Calculated properties

1. C1 S1 Si1 Zn1 (R3m), (112̄0)-oriented surface, 9.9 Å slab: PBE+D3(BJ) ionization potential 4.9 eV
2. 1T-HfSe2 (P-3m1), sheet, 1 layer: r²SCAN+D3(BJ) ionization potential 5.9 eV
3. Al1 Bi1 Ga1 In1 Sb4 (I4̄), (100)-oriented surface, 12.8 Å slab: DFT-r2SCAN ionization potential 5.1 eV
4. FeB-type LaSi, (010)-oriented surface, 4.0 Å slab: PBE+D4 ionization potential 2.5 eV